Calculated properties

hexagonal La₂Cu₃Si in P6₃/mmc, No. 194, neutral vacancy on the Cu sublattice, supercell size: 36 atoms / DFT (LDA) / density of states within about 0.4 eV of the Fermi level 0.466 states/eV per atom
tetragonal Be₄B in P4/nmm, No. 129 / DFT (LDA) / density of states within about 0.4 eV of the Fermi level 0.084 states/eV per atom
tetragonal AgCuTl₂Cl₆ in I4/mmm, No. 139 / DFT (PBEsol) / density of states within about 0.4 eV of the Fermi level 0.225 states/eV per atom
rhombohedral Ca₃Ni₈In in R3m, No. 160 / DFT (r2SCAN) / density of states within about 0.4 eV of the Fermi level 0.793 states/eV per atom
rhombohedral Y₈Si₃Te₃Se in R-3m, No. 166, neutral Se antisite on the Si site, supercell size: 30 atoms / r2SCAN+D3(BJ)-ATM / density of states within about 0.4 eV of the Fermi level 0.385 states/eV per atom
orthorhombic SrPtAgGa₂ in Cmme, No. 67 / DFT (LDA) / density of states within about 0.4 eV of the Fermi level 0.520 states/eV per atom
tetragonal Mn₂FeInN in P4/mmm, No. 123, neutral Fe antisite on the In site, supercell size: 30 atoms / hybrid DFT (HSE06) / density of states within about 0.4 eV of the Fermi level 0.296 states/eV per atom / spin polarisation near the Fermi level -20.28 % / net spin moment of the cell 63.04 μB / largest spin moment on one atom 3.665 μB
trigonal TiV₈Mo₃ in P3m1, No. 156 / rev-vdW-DF2 / density of states within about 0.4 eV of the Fermi level 0.863 states/eV per atom